Computed values

a fit to the RPA's screening (on r2SCAN's bands) predicts that Si2As2H7 (space group P-1) has an inverse range of the screening of 1.12 Å⁻¹. a fit to the RPA's screening (on r2SCAN's bands) predicts that tetragonal ordered CdTe0.25Se0.25S0.5 (space group I-42m) has an inverse range of the screening of 1.18 Å⁻¹. a fit to the RPA's screening (on r2SCAN's bands) predicts that BeTe (space group F-43m) has an inverse range of the screening of 1.21 Å⁻¹. a fit to the RPA's screening (on r2SCAN's bands) gives triclinic Mo6AcLiSe6S2 (space group P1) an inverse range of the screening of 1.34 Å⁻¹. a fit to the RPA's screening (on r2SCAN's bands) gives Ba3GaN3 (space group P63/m) an inverse range of the screening of 1.23 Å⁻¹. a fit to the RPA's screening (on r2SCAN's bands) gives monoclinic TlSbSi2S6 (space group C2/c) an inverse range of the screening of 1.17 Å⁻¹. a fit to the RPA's screening (on r2SCAN's bands) gives tetragonal Cd4Hg3Se4S3 (space group I-4m2) an inverse range of the screening of 1.17 Å⁻¹. a fit to the RPA's screening (on r2SCAN's bands) predicts that orthorhombic BeGeAs2 (space group Pna2_1) has an inverse range of the screening of 1.23 Å⁻¹.